First-principles data

DFT-PBEsol gives a neutral Ta monovacancy (V_{Ta}) in ZrTaIr6 in P4/mmm (32-atom host supercell) a density of states within about 0.4 eV of the Fermi level of 0.745 states/eV per atom.

DFT-HSE06 gives Al substituting for As in a sheet of Co2AsTe2 (1 in 7) a density of states within about 0.4 eV of the Fermi level of 0.199 states/eV per atom.

MS-PBEl predicts that Ba2Bi in I4/mmm has a density of states within about 0.4 eV of the Fermi level of 0.531 states/eV per atom.

HSE12 predicts that neutral H in an interstitial position (H_{i}) in ThIrSi3 in I4mm (25-atom host supercell) has a density of states within about 0.4 eV of the Fermi level of 0.262 states/eV per atom.

DFT-HSE06 gives Mo2W6Cr in Immm a density of states within about 0.4 eV of the Fermi level of 0.376 states/eV per atom and an energy of mixing from Mo8Cr and W8Cr in the I4/mmm structure of -7.806 meV/atom.

DFT-PBEsol predicts that neutral antisite Ir on the Zn sublattice (Ir_{Zn}) in Y2Ir3Zn in R-3m (24-atom host supercell) has a density of states within about 0.4 eV of the Fermi level of 0.680 states/eV per atom.

optPBE-vdW predicts that a neutral Sn-on-Pt antisite (site 3 of 4) in Pt9Sn2Bi in P4/mmm (24-atom cell) has a density of states within about 0.4 eV of the Fermi level of 0.624 states/eV per atom.

GAM predicts that F substituting for N (F_{N}) (next to 6 Zr) in HfZr3N4 in P4/mmm (site fraction 1/16) has a density of states within about 0.4 eV of the Fermi level of 0.368 states/eV per atom.